First-principles data

| Formula | System | Method | Remark | Bader charge on the attacked P atom [e] | Double-bond O Bader charge [e] |
|---|---|---|---|---|---|
| Si32P4O74 model of phosphosilicate glass with one phosphorus atom per eight silicon atoms | reaction P=O + H2 → P(H)-OH of one molecule with one P=O bond, at one 1.45 Å bond picked as typical, with the attacked P bonded to O at 1.45, O at 1.55, O at 1.58 and O at 1.58 Å, and the double bond's O to 1 P, before the molecule comes | r²SCAN+rVV10 | the glass is a bond-switching model | 3.76 | -1.46 |